Simulation summary

orthorhombic ScTaRu2Si2 [Pmn2_1], neutral ruthenium on the tantalum site (RuTa), 24-atom simulation cell, with respect to the elemental phases
functional: PET-OMat-S (machine-learned potential)
defect formation enthalpy ΔH_f: 0.73 eV

tetragonal Hf3ZrO8 [P-42m], neutral native hafnium interstitial (Hf_i), 24-atom simulation cell, with respect to the elemental phases
functional: DFT (LDA)
remark: doubtful: it includes the strain energy of another functional's geometry
defect formation enthalpy ΔH_f: 2.38 eV

hexagonal Li8TiO6 [P6_3cm], neutral oxygen vacancy (VO) (next to 4 Li and 1 Ti), 30-atom simulation cell, with respect to the elemental phases
functional: DFT-PBE
remark: doubtful: it includes the strain energy of another functional's geometry
defect formation enthalpy ΔH_f: 6.26 eV

NaLiS2 [P3m1], neutral Li vacancy (site 2 of 4), 48-atom cell, from the pure elements
functional: MACE-MPA-0 (machine-learned potential)
defect formation enthalpy ΔH_f: 1.88 eV

orthorhombic potassium niobate (KNbO3) [Amm2], neutral niobium vacancy (VNb), biaxially strained by -1% in the (100) plane, supercell of 30 atoms, pure-element chemical potentials
functional: MACE-MPA-0 (machine-learned potential)
defect formation enthalpy ΔH_f: 12.54 eV

tetragonal barium zirconate (BaZrO3) [P4/mmm], neutral oxygen vacancy (VO) (site 2 of 2), biaxially strained by +1.5% in the (001) plane, supercell of 30 atoms, pure-element chemical potentials
functional: WC
remark: doubtful: it includes the strain energy of another functional's geometry
defect formation enthalpy ΔH_f: 6.87 eV

hexagonal PbHCl [P6_3/mmc], neutral interstitial fluorine atom (F_i), 24-atom simulation cell, with respect to the elemental phases
functional: vdW-DF-C09
remark: doubtful: it includes the strain energy of another functional's geometry
defect formation enthalpy ΔH_f: -2.32 eV

rhombohedral Hf4ZrN5 [R-3m], neutral nitrogen vacancy (VN) (site 3 of 3), 30-atom simulation cell, with respect to the elemental phases
functional: LAK
remark: doubtful: it includes the strain energy of another functional's geometry
defect formation enthalpy ΔH_f: 3.36 eV